| Compound | Symmetry | Case | Theory | Remark | Result |
|---|---|---|---|---|---|
| aluminum nitride (AlN) | P6₃mc | ordered alloy with Y substituting for 1 of 2 Al atoms, wurtzite structure, neutral AlYN2 cell of symmetry P3m1, Y fills whole (0001) planes, in tension along [0001], other stresses relaxed | DFT-PBEsol | - | true stress at 1% elongation 1.23 GPa; true stress at 2.5% elongation 3.32 GPa; true stress at 5% elongation 7.34 GPa; true stress at 7.5% elongation 11.8 GPa; true stress at 10% elongation 16.4 GPa; true stress at 12.5% elongation 20.5 GPa |
| cubic Ru | Fm3̄m | in tension along [111], other stresses relaxed | DFT-r2SCAN | - | true stress at 1% elongation 5.92 GPa; true stress at 2.5% elongation 14.2 GPa |
| cubic titanium nitride (TiN) | Fm3̄m | under a constant hydrostatic pressure of 8 GPa, in tension along [111], other stresses relaxed, stress and strain counted from the hydrostatic state | DFT-r2SCAN | past the first instability in r2SCAN | true stress at 35% elongation 117.2 GPa; true stress at 37.5% elongation 120.2 GPa; true stress at 40% elongation 122.3 GPa; true stress at 42.5% elongation 123.1 GPa; true stress at 45% elongation 122.1 GPa; true stress at 47.5% elongation 119.3 GPa |
| cubic C | Fd3̄m | under a constant hydrostatic pressure of 8 GPa, in tension along [111], other stresses relaxed, stress and strain counted from the hydrostatic state | RPBE | - | true stress at 13.1% elongation 87.0 GPa; true stress at 13.8% elongation 86.9 GPa; true stress at 14.4% elongation 86.0 GPa; true stress at 15% elongation 81.0 GPa |
| Si | Fd3̄m | ordered alloy with Sb substituting for 1 of 16 Si atoms, neutral Si15Sb cell of symmetry F-43m, in tension along [111], other stresses relaxed | DFT-r2SCAN | - | true stress at 15% elongation 16.5 GPa; true stress at 16.2% elongation 16.6 GPa; true stress at 17.5% elongation 16.5 GPa; true stress at 20% elongation 16.1 GPa |
| cubic Ge | Fd3̄m | in uniaxial strain normal to (100), lateral lattice held | DFT-r2SCAN | - | true stress at 1.2% elongation 1.45 GPa; true stress at 3% elongation 3.57 GPa; true stress at 6% elongation 6.85 GPa; true stress at 9% elongation 9.61 GPa; true stress at 12% elongation 12.1 GPa; true stress at 15% elongation 14.0 GPa |
| cubic Ta | Im3̄m | in uniaxial strain normal to (110), lateral lattice held | DFT-PBEsol | past the first instability in r2SCAN | true stress at 9% elongation 20.6 GPa; true stress at 12% elongation 24.6 GPa; true stress at 15% elongation 27.9 GPa; true stress at 18% elongation 31.0 GPa; true stress at 21% elongation 33.3 GPa; true stress at 24% elongation 34.9 GPa |
| TaN | P-6m2 | WC-type structure, in tension along [10-10], other stresses relaxed | DFT-PBEsol | - | true stress at 15% elongation 62.2 GPa; true stress at 17.5% elongation 66.0 GPa; true stress at 20% elongation 67.1 GPa; true stress at 22.5% elongation 66.3 GPa; true stress at 25% elongation 56.9 GPa |
| hexagonal gallium nitride (GaN) | P6₃mc | wurtzite structure, under a constant hydrostatic pressure of 4 GPa, in tension along [0001], other stresses relaxed, stress and strain counted from the hydrostatic state | DFT-PBEsol | - | true stress at 1% elongation 3.60 GPa; true stress at 2.5% elongation 8.95 GPa; true stress at 5% elongation 17.6 GPa; true stress at 7.5% elongation 25.4 GPa; true stress at 10% elongation 32.1 GPa; true stress at 12.5% elongation 36.9 GPa |
| cubic intermetallic NiAl | Pm3̄m | under a constant hydrostatic pressure of 4 GPa, in tension along [111], other stresses relaxed, stress and strain counted from the hydrostatic state | RPBE | - | true stress at 1% elongation 2.75 GPa; true stress at 2.5% elongation 6.40 GPa; true stress at 5% elongation 11.5 GPa; true stress at 7.5% elongation 15.4 GPa; true stress at 10% elongation 18.3 GPa; true stress at 12.5% elongation 20.2 GPa |
| cubic Cu | Fm3̄m | under a constant hydrostatic tension of 2 GPa, in tension along [111], other stresses relaxed, stress and strain counted from the hydrostatic state | DFT-PBEsol | - | true stress at 1% elongation 2.18 GPa; true stress at 2.5% elongation 5.29 GPa; true stress at 5% elongation 9.89 GPa; true stress at 7.5% elongation 13.9 GPa; true stress at 10% elongation 17.0 GPa |
| gallium arsenide (GaAs) | F4̄3m | ordered alloy with Be substituting for 1 of 8 Ga atoms, neutral Ga7BeAs8 cell of symmetry F-43m, in tension along [111], other stresses relaxed | RPBE | - | true stress at 1% elongation 1.02 GPa; true stress at 2.5% elongation 2.50 GPa; true stress at 5% elongation 4.79 GPa; true stress at 7.5% elongation 6.83 GPa; true stress at 10% elongation 8.51 GPa; true stress at 12.5% elongation 9.32 GPa |